Simulation summary

Q: What does RPBE give for Rh (111) [Fm-3m, cubic]?
A: The H adsorption energy (RPBE) is -0.40 eV, the RPBE-calculated adsorption energy E_ads for CO is -1.631 eV and the ΔE(*H) − ΔE(*CO) (GGA-RPBE) is 1.23 eV.

Task: estimate the RPBE result for Ni2TiSi (0001) [P63/mmc, hexagonal].
Answer: H adsorption energy (RPBE) -0.72 eV, RPBE-calculated adsorption energy E_ads for OH -1.95 eV and ΔE(*H) − ΔE(*OH) (GGA-RPBE) 1.24 eV

Q: What does RPBE give for LiNi4Zn3 (112) [Pmmm, orthorhombic] (remark: relaxed again to an a axis 15% longer than its try's)?
A: The H adsorption energy (RPBE) is -0.67 eV.

Task: estimate the RPBE result for TlAgHgSe3 [Cm, monoclinic] (remark: relaxed again to a volume 8% larger than its try's).
Answer: H adsorption energy (RPBE) 0.09 eV